WReSe4 (space group P21/m) | PBE+D3(BJ) | electronic DOS in a window of about ±0.4 eV centered on the Fermi energy 0.321 states/eV per atom